Relaxed structures from a DFT study of the reaction Zn(CH3)2(g) → ZnCH3* + CH3* (dissociative adsorption; ZnCH3 goes to the As atom and CH3 to the In atom) at two bonded surface atoms (bare In and bare As) on clean InAs(110)

They can include metastable forms and reference structures, such as a clean host or a free molecule. Learned potentials proposed many of the starting structures, and made any amorphous part.

A slab (As30C2H18In30Zn), relaxed in r2SCAN+rVV10 with the first 24 atoms held:
81
Lattice="12.9031 0 0 0 12.1652 0 0 0 27.5" pbc="T T F"
H 0 1.01 6
H 4.301 1.01 6
H 8.602 1.01 6
H 0 7.093 6
H 4.301 7.093 6
H 8.602 7.093 6
H 2.151 3.679 6.18
H 6.452 3.679 6.18
H 10.753 3.679 6.18
H 2.151 9.761 6.18
H 6.452 9.761 6.18
H 10.753 9.761 6.18
In 0 0 7.429
In 4.301 0 7.429
In 8.602 0 7.429
As 2.151 4.562 7.429
As 6.452 4.562 7.429
As 10.753 4.562 7.429
In 0 6.083 7.429
In 4.301 6.083 7.429
In 8.602 6.083 7.429
As 2.151 10.645 7.429
As 6.452 10.645 7.429
As 10.753 10.645 7.429
In 2.15 2.947 9.531
In 6.452 2.95 9.538
In 10.752 2.95 9.538
In 2.15 9.034 9.539
In 6.453 9.036 9.539
In 10.751 9.036 9.539
As -0.001 1.426 9.603
As 4.301 1.426 9.603
As 8.602 1.424 9.609
As 4.303 7.513 9.604
As 8.602 7.512 9.602
As 12.901 7.513 9.604
As 6.455 4.438 11.728
As 10.748 4.438 11.728
As 2.15 4.452 11.708
In 4.309 5.976 11.719
In 8.601 5.979 11.719
In 12.894 5.977 11.719
As 2.15 10.504 11.736
As 6.451 10.507 11.736
As 10.752 10.507 11.736
In 4.301 12.036 11.705
In 8.601 12.043 11.723
In 12.901 12.036 11.706
As 4.302 1.425 13.828
As 12.9 1.425 13.829
As 8.601 1.427 13.866
In 2.149 2.944 13.894
In 6.45 2.954 13.948
In 10.752 2.955 13.948
As 0.005 7.511 13.875
As 4.294 7.511 13.875
As 8.601 7.543 13.855
In 2.15 9.059 13.986
In 6.438 9.061 13.987
In 10.765 9.061 13.987
In 8.6 5.563 15.531
In 4.334 5.524 15.554
In 12.866 5.524 15.555
In 8.602 11.629 15.584
In 0.013 11.708 15.638
In 4.288 11.708 15.637
As 2.148 4.243 16.226
As 6.476 4.243 16.277
As 10.723 4.244 16.277
As 2.151 10.352 16.286
As 6.438 10.361 16.294
As 10.766 10.361 16.294
H 4.723 1.789 17.034
H 12.464 1.792 17.038
Zn 2.142 1.681 17.534
C 4.057 1.485 17.849
C 0.228 1.488 17.852
H 4.362 0.502 18.226
H 12.825 0.505 18.23
H -0.001 2.195 18.659
H 4.289 2.191 18.657

A slab (As30C2H18In30Zn), relaxed in r2SCAN+rVV10 with the first 24 atoms held:
81
Lattice="12.9031 0 0 0 12.1652 0 0 0 27.5" pbc="T T F"
H 0 1.01 6
H 4.301 1.01 6
H 8.602 1.01 6
H 0 7.093 6
H 4.301 7.093 6
H 8.602 7.093 6
H 2.151 3.679 6.18
H 6.452 3.679 6.18
H 10.753 3.679 6.18
H 2.151 9.761 6.18
H 6.452 9.761 6.18
H 10.753 9.761 6.18
In 0 0 7.429
In 4.301 0 7.429
In 8.602 0 7.429
As 2.151 4.562 7.429
As 6.452 4.562 7.429
As 10.753 4.562 7.429
In 0 6.083 7.429
In 4.301 6.083 7.429
In 8.602 6.083 7.429
As 2.151 10.645 7.429
As 6.452 10.645 7.429
As 10.753 10.645 7.429
In 2.151 2.951 9.538
In 6.451 2.951 9.537
In 10.752 2.952 9.538
In 2.144 9.032 9.537
In 6.458 9.032 9.537
In 10.752 9.038 9.541
As 4.301 1.428 9.597
As 8.603 1.428 9.607
As 12.902 1.428 9.607
As 4.301 7.516 9.6
As 8.606 7.507 9.607
As 12.899 7.507 9.606
As 2.151 4.433 11.731
As 6.449 4.434 11.731
As 10.752 4.432 11.733
In 0 5.966 11.719
In 4.3 5.97 11.706
In 8.601 5.966 11.72
As 2.141 10.514 11.725
As 6.46 10.514 11.726
As 10.752 10.516 11.736
In 4.3 12.029 11.688
In 8.603 12.056 11.723
In 12.901 12.056 11.723
As 4.3 1.387 13.818
As 4.3 7.556 13.828
As 0.005 1.432 13.875
As 8.595 1.434 13.874
In 2.176 2.942 13.946
In 6.423 2.943 13.947
As 0.009 7.516 13.861
As 8.591 7.517 13.863
In 10.752 2.955 13.957
In 10.751 9.036 13.962
In 2.146 9.077 13.975
In 6.454 9.078 13.977
In 4.3 5.608 15.529
In 8.613 5.548 15.562
In 12.888 5.548 15.562
In 0.001 11.616 15.571
In 8.598 11.619 15.571
In 4.299 11.73 15.715
As 10.751 4.241 16.288
As 2.17 4.281 16.253
As 6.429 4.281 16.255
As 2.149 10.337 16.296
As 6.45 10.34 16.296
As 10.751 10.328 16.28
H 4.346 1.769 16.63
C 4.293 1.528 17.696
H 3.365 1.015 17.954
H 5.174 0.981 18.035
Zn 4.286 3.349 18.418
H 4.291 5.865 18.777
C 4.286 4.988 19.428
H 5.169 5.046 20.069
H 3.397 5.051 20.061

A slab (As30C2H18In30Zn), relaxed in r2SCAN+rVV10 with the first 24 atoms held:
81
Lattice="12.9031 0 0 0 12.1652 0 0 0 27.5" pbc="T T F"
H 0 1.01 6
H 4.301 1.01 6
H 8.602 1.01 6
H 0 7.093 6
H 4.301 7.093 6
H 8.602 7.093 6
H 2.151 3.679 6.18
H 6.452 3.679 6.18
H 10.753 3.679 6.18
H 2.151 9.761 6.18
H 6.452 9.761 6.18
H 10.753 9.761 6.18
In 0 0 7.429
In 4.301 0 7.429
In 8.602 0 7.429
As 2.151 4.562 7.429
As 6.452 4.562 7.429
As 10.753 4.562 7.429
In 0 6.083 7.429
In 4.301 6.083 7.429
In 8.602 6.083 7.429
As 2.151 10.645 7.429
As 6.452 10.645 7.429
As 10.753 10.645 7.429
In 2.151 2.951 9.537
In 6.452 2.951 9.537
In 10.753 2.953 9.538
In 2.152 9.033 9.537
In 6.45 9.033 9.537
In 10.753 9.031 9.535
As 0 1.429 9.604
As 4.301 1.427 9.606
As 8.603 1.429 9.604
As 0.001 7.51 9.605
As 4.301 7.509 9.603
As 8.601 7.51 9.605
As 2.15 4.431 11.73
As 6.453 4.431 11.729
As 10.753 4.434 11.73
In 0.001 5.968 11.718
In 4.301 5.962 11.711
In 8.602 5.968 11.718
As 2.149 10.517 11.728
As 6.453 10.518 11.727
As 10.753 10.513 11.725
In 4.301 12.049 11.718
In 8.605 12.049 11.713
In 12.901 12.049 11.713
As 4.301 7.524 13.834
As -0.001 1.429 13.857
As 4.301 1.427 13.866
As 8.603 1.428 13.857
As 0.002 7.519 13.861
As 8.601 7.52 13.861
In 2.151 2.956 13.956
In 6.45 2.955 13.954
In 10.752 2.959 13.958
In 10.753 9.047 13.957
In 2.154 9.051 13.959
In 6.45 9.05 13.958
In 8.604 5.547 15.561
In 12.901 5.547 15.561
In 4.301 5.638 15.623
In 0 11.624 15.558
In 4.302 11.625 15.572
In 8.603 11.623 15.557
As 2.15 4.253 16.258
As 6.453 4.252 16.256
As 10.752 4.253 16.277
As 2.15 10.333 16.286
As 6.454 10.331 16.284
As 10.753 10.333 16.279
H 4.333 7.562 17.086
C 4.29 7.055 18.06
Zn 4.31 5.13 18.48
H 3.374 7.435 18.524
H 4.259 2.627 18.64
H 5.155 7.451 18.603
C 4.326 3.432 19.374
H 5.25 3.3 19.94
H 3.482 3.338 20.06
